Computed values

H atom loss from gaseous SiHClI to form SiClI / B2GP-PLYP-D3(BJ)//ωB97X-D3(BJ) (remark: not checked against measurements) / bond strength (BDE, 0 K): 2.04 eV
molybdenum (space group #229), Li diffusion by exchange with a vacancy, substituting for Mo, as a complex with a vacant Mo site / PBEsol on r²SCAN geometries (remark: not checked against measurements) / barrier to long-range 3D migration: 1.24 eV / E<sub>saddle</sub>,max (solute hops) − E<sub>min</sub> (solute–vacancy pair): 0.48 eV / solute–vacancy binding enthalpy at 0 K (positive when the pair is bound): -0.03 eV
an O vacancy with added H near the interface of amorphous Al2O3 on amorphous InGaZnO4, 0.2 Å into the amorphous InGaZnO4 from interface 1 / HSE06 (remark: one site in one model; one charge is only metastable; the passivant doesn't stay bonded at the defect; its depth differs with its charge; this method missed its lab check) / (+3/+2) charge transition level above the VBM of amorphous InGaZnO<sub>4</sub>: 3.93 eV
zirconium(IV) silicate (space group #141), V<sub>O</sub>, charge -1, spin 1/2, about Cs symmetry, nucleus: Zr with 7 O at 2.11 to 2.29 Å, 3.56 Å from the atom with the most spin / r²SCAN on HSE06 geometries (remark: hardly checked against measurements for such a metal; much of the isotropic part may be the PAW potential's error; the isotropic part is numerically unsure by about 3 MHz; the orbital term is left out, and may be large; the isotropic part lacks core polarization; in a test radical the isotropic part was over 25% off the all-electron value) / ⁹¹Zr isotropic hyperfine coupling constant: 11.5 MHz
reaction CH<sub>3</sub>C(CH)(CH<sub>3</sub>)NH<sub>2</sub>* + O* → CH<sub>3</sub>C(C)(CH<sub>3</sub>)NH<sub>2</sub>* + OH* on the Ru(0001) surface / RPBE//rev-vdW-DF2 (remark: not checked against measurements) / ΔE<sub>rxn</sub> (species adsorbed separately): 0.15 eV
wet-etch reaction in which aqueous OH⁻ cleaves the P-O bond of PO(OH)<sub>2</sub>-OSi(OH)<sub>3</sub> (a molecular model of phosphosilicate glass), 3 additional explicit water molecules, 1 M etchant, direct pathway without adduct formation / B3LYP-D4/C-PCM (remark: this method missed its lab check) / ΔG at 25 °C from the lower to the upper of the two points defining the ωB97M-V barrier: 122.2 kJ mol⁻¹
the gas-phase dissociative electron attachment e⁻ + GeF2(NH2)2 → GeF(NH2)2⁻ + F / CCSD(T)//ωB97X-D3(BJ) (remark: not checked against measurements) / thermodynamic threshold (T = 0 K): 3.51 eV
In-Ga-Zn oxide (amorphous, 10:1:1 metal atomic ratio), In atom (bonded to 5 O; 3.43 Å from the defect) at interstitial H (charge +1; as a hydroxyl; nearest metals In at 2.5 Å, In at 2.6 Å, In at 2.7 Å, In at 2.9 Å and In at 3.1 Å) / HSE06 on r²SCAN geometries (remark: such values missed their lab check, which had only other elements; a learned potential made the glass; includes a lasting rearrangement of the glass; the sign means little, as η is near 1) / C_Q (e²qQ/h) of ¹¹⁵In: 378 MHz
amorphous HfO2 with 6.7 OH per nm², reaction AlMe2(OiPr) → AlMe(OiPr)* + Me* (AlMe2(OiPr) = isopropoxodimethylaluminium), 1.19 nm² cell / optB88-vdW//r²SCAN+rVV10 (remark: r2SCAN+rVV10 missed its lab check on barriers; one patch of a glass that a learned potential made) / ΔE<sub>TS</sub> (vs. separated reactants): -1.75 eV
bare CoSi2(111), ending in a Si-Co-Si trilayer, O atom (in C4CoO4; bonded to C; O-C 1.18 Å) of reacted Co2(CO)8 (split into 2 × C4CoO4 (on Co and Si)), coverage 0.91 per nm² / PBEsol ΔSCF on r²SCAN+rVV10 geometries (remark: its lab check passed, but had no case like this; other products may be lower) / O 1s core-level binding energy relative to E<sub>F</sub> (calibrated against one experimental peak): 531.15 eV
amorphous-phase Al<sub>2</sub>SiO<sub>5</sub>, reaction Al-O + HF → Al-F + H-O of one molecule with one Al-O bond, molecule adsorbed but not yet reacted at one 1.75 Å bond chosen as representative, with 4 O around the target Al and 3 Al around the leaving O, at 93° and 146° to the bond / r²SCAN+rVV10 (remark: a learned potential made the glass) / Al···O separation of the attacked centre and the leaving atom: 1.77 Å / d(Al–F) between the attacked atom and the F from the molecule: 2.58 Å / F–H distance (F from the molecule, H the transferred atom): 1.02 Å / distance d(O–H) between the leaving and transferred atoms: 3.41 Å
Te-site Al in free-standing 2H-MoTe<sub>2</sub> single layer / HSE06 (remark: the spin is unsure; such sites, shapes and spins missed their lab check) / net spin magnetic moment (q = +1): 2 μB
In<sub>2</sub>O<sub>3</sub> with an amorphous structure, In atom (bonded to 5 O; to 6 O without the defect; 3.88 Å from the defect) at an O vacancy (charge +2; the missing O was bonded to 4 In; nearest metals In at 2.1 Å, In at 2.2 Å, In at 2.3 Å, In at 2.7 Å and In at 3.5 Å) / HSE06 on r²SCAN geometries (remark: such values missed their lab check, which had only other elements; a learned potential made the glass; the structure isn't a minimum in HSE06; includes a lasting rearrangement of the glass) / C_Q (e²qQ/h) of ¹¹⁵In: 253 MHz
unsupported 8-cation-layer ZrO<sub>2</sub> (112) slab cleaved from the tetragonal P42/nmc phase, indexing cell: 3.6 × 3.6 × 5.2 Å, supercell: 2×1, surfaces: bare / r²SCAN on r²SCAN+rVV10 geometries (remark: not checked against measurements; it may have no barrier to the lower form; only metastable) / surface energy σ (mean of both faces): 1.66 J/m2 / E − E(bulk monoclinic P21/c): 557.7 meV per cation / absolute vacuum-level difference between the two surfaces: 0.00 eV
reaction star-C4* → CCC* + C* on Si-terminated MnP-type RhSi(011) (axes b < a < c), star-C4: three bare carbon atoms around a fourth / harmonic transition-state theory on RPBE//rev-vdW-DF2 / log10(k<sub>f</sub>/s⁻¹) at 200 °C: 3.7 / log10(k<sub>f</sub>/s⁻¹) at 300 °C: 5.4 / log10(k<sub>f</sub>/s⁻¹) at 400 °C: 6.6 / log10 of the reverse reaction rate per site in s⁻¹ at unit coverages and 300 °C: 0.9
a 5-layer stack of MoS2 in AbA BaB AbA BaB AbA stacking, sites lettered from the bottom, anions in capitals / rev-vdW-DF2 with spin-orbit coupling (remark: not checked against measurements) / E<sub>CBM</sub> at wave vector 0.53 × ΓK w.r.t. the vacuum above the top surface: -4.616 eV / projected weight of the lowest-energy conduction band state on layer 1 from the bottom: 8 % / projected weight of the lowest-energy conduction band state on layer 2 from the bottom: 27 % / projected weight of the lowest-energy conduction band state on layer 3 from the bottom: 30 % / projected weight of the lowest-energy conduction band state on layer 4 from the bottom: 27 % / projected weight of the lowest-energy conduction band state on layer 5 from the bottom: 8 %
organosilica glass (SiCOH) with Si:CH3 = 3:1 (model composition Si<sub>30</sub>C<sub>10</sub>O<sub>55</sub>H<sub>30</sub>), reaction Si-CH3 + HF → Si-F + CH4 of one molecule with one Si-CH3 bond, scission of one 1.84 Å bond chosen for its low-lying transition state, with 3 O and 1 C around the attacked silicon and 3 H and 1 Si around the leaving carbon, whose other bonds lie 110°, 111° and 112° from it / transition-state theory on r²SCAN+rVV10 (remark: not checked against measurements; the glass is a bond-switching model; no tunnelling or back reaction) / decadic logarithm of the kinetic prefactor in s⁻¹ with the zero-point vibrational term at 900 °C: 12.3
adsorbed CH<sub>3</sub>C(CH<sub>2</sub>)CH<sub>3</sub> on Ir(111) / r²SCAN+rVV10//rev-vdW-DF2 (remark: the same calculation in rev-vdW-DF2 missed its lab check) / E<sub>ad</sub> (negative = bound): -1.56 eV / energy of formation from CH<sub>4</sub>(g) and H<sub>2</sub>(g): 2.14 eV
PtSnY (space group #62), after r2SCAN structural relaxation, unit cell with b < a < c / r²SCAN+SOC + Boltzmann transport with a constant relaxation time (remark: the same calculation in r2SCAN missed its lab check on Hall coefficients for a constant mean free path; a component's sign depends on the scattering that is assumed; so anisotropic that a polycrystal's value can lie far from the mean) / ordinary low-field Hall coefficient R<sub>H</sub> for B ∥ a at 295 K (negative for electrons): 8.48 ×10⁻¹⁰ m³/C / ordinary low-field Hall coefficient R<sub>H</sub> for B ∥ b at 295 K (negative for electrons): 0.157 ×10⁻¹⁰ m³/C / initial slope dρ_H/dB of the ordinary Hall resistivity at 295 K for B ∥ c (negative if electron-like): 4.77 ×10⁻¹⁰ m³/C / low-field ordinary Hall constant at 295 K, averaged over field directions (positive if hole-like): 4.47 ×10⁻¹⁰ m³/C
wurtzite GaN with Ca on 16.7% of the cation sites and Si on 16.7% of the cation sites, stress-free, one quasi-random Ga32Ca8Si8N48 cell / PBEsol (remark: not checked against measurements) / ε<sub>⊥</sub>(0) relative to c at fixed strain: 11.31 / κ<sub>33</sub> (static, fixed strain): 12.59
amorphous In-Ga-Zn oxide (In:Ga:Zn = 1:4:1), In atom (with a share of the trapped electrons; neighbours O at 2.11, 2.23, 2.27 and 2.46 Å; nearest metal Ga at 2.66 Å; 4.24 Å from the defect) at interstitial H (charge -1; as a hydroxyl; nearest metals Ga at 2.4 Å, Ga at 2.5 Å, Ga at 2.9 Å, In at 3.1 Å and Ga at 3.3 Å) / HSE06 on r²SCAN geometries (remark: such values missed their lab check, which had only other elements; a learned potential made the glass; metals trap two of the electrons, and in HSE06 such forms are almost never as stable as charge +1) / C_Q (e²qQ/h) of ¹¹⁵In: -459 MHz / asymmetry η<sub>Q</sub> of the quadrupole coupling tensor: 0.17
an isolated pair of neutral Ti and Pt atoms, lowest electronic state found, relative to the separate atoms / scalar-relativistic LDA (remark: not checked against measurements) / two-body interaction energy at 0.7 Å separation: 690.1 eV / two-body interaction energy at 0.8 Å separation: 394.3 eV / two-body interaction energy at 0.9 Å separation: 231.1 eV
palladium monosilicide (space group #62), off-center Cl_Pd / PBEsol (remark: not checked against measurements) / ΔE<sub>f</sub> relative to the most stable Cl site (Pd-rich limit set by E<sub>f</sub> = 0 for a native defect): 2.62 eV / ΔE<sub>f</sub> relative to the most stable Cl site (Si-rich limit set by E<sub>f</sub> = 0 for a native defect): 0.00 eV / relative formation energy of Cl (most stable site = 0) at chemical potentials midway between the two limits: 1.02 eV
β-trisilicon tetranitride (space group #176), Pt<sub>Si</sub>, charge state 0 / r2SCAN (remark: such values missed their lab check; the frozen core may make Si's shifts 10 to 20% too large) / initial-state ΔBE(Si 2p) vs. defect-free crystal (single atom at r = 2.7 Å from defect center): 0.27 eV / initial-state chemical shift of the Si 2p binding energy with respect to the defect-free host, averaged over 2 atoms located 2.9 Å from the center of the defect: -0.15 eV / average initial-state Si 2p core-level shift (CLS, binding-energy scale) from pristine bulk for 2 atoms in the shell 3.2 Å from the defect center, lower in value of the shell's 2 environments: -0.41 eV / initial-state ΔE<sub>B</sub>(Si 2p) w.r.t. perfect crystal (one atom at r = 3.2 Å from defect center, higher-valued of 2 site types at this r): -0.17 eV / initial-state chemical shift of the Si 2p binding energy with respect to the defect-free host, averaged over 2 atoms located 3.3 Å from the center of the defect: -0.16 eV / initial-state chemical shift of the Si 2p binding energy with respect to the defect-free host, averaged over 2 atoms located 3.5 Å from the center of the defect: 0.42 eV